Calculated properties

| compound | space group | case | method | result |
|---|---|---|---|---|
| AgCuO | Cmme | - | GGA-PBE | lowest zone-centre optic mode frequency (negative when imaginary) 28.53 cm-1 |
| cooperite (PtS) | - | +1.5% biaxial strain in the (100) plane, other dimensions held | GGA-PBEsol | energy relative to the unstrained structure 9.860 meV atom⁻¹; average of the two in-plane principal stresses (tension taken as positive) 5.634 GPa |
| monoclinic CoNbO2S2 | #6 | at 8 GPa | GGA-PBEsol | average volume per atom 12.5 A^3/atom |
| orthorhombic ordered Sc0.5In0.25Ga0.25N | #25 | -0.5% biaxial strain in the (001) plane | PET-OMAD-S (machine-learned potential) | average volume per atom 11.0 A^3/atom |
| trigonal O2Ti | #154 | +1.6% biaxial strain in the (0001) plane, other dimensions held | GFN1-xTB (tight binding) | energy relative to the unstrained structure 3.169 meV atom⁻¹; average of the two in-plane principal stresses (tension taken as positive) 1.844 GPa |
| hexagonal ordered Mo0.5W0.5STe | #187 | +1.5% biaxial strain in the (0001) plane | MACE-MPA-0+D3(BJ) (machine-learned potential) | average volume per atom 21.3 A^3/atom |
| hexagonal Bi3Sr5 | #193 | +1.5% uniaxial strain along [1-100] | GGA-PBEsol | theoretical E_gap 0.00 eV |
| hexagonal C2SiZr | #186 | -3% biaxial strain in the (0001) plane, other dimensions held | GW (G0W0 from PBE) | theoretical minimum vertical band gap 1.080 eV |